First-principles data

With optB88-vdW//rev-vdW-DF2, we obtain for the elementary step CH3CH(CH3)OH* ⟶ CH3CH(CH2)OH* + H* on a Ru(0001) surface precovered with 1,5-cyclooctadiene at 1.3 nm⁻² (1.59 nm² cell, cod: 1,5-cyclooctadiene) (remark: the same calculation in rev-vdW-DF2 missed its lab check on clean surfaces' barriers; any barrier to entering the layer is left out) an apparent activation barrier, referenced to the gas-phase reactant of 0.04 eV.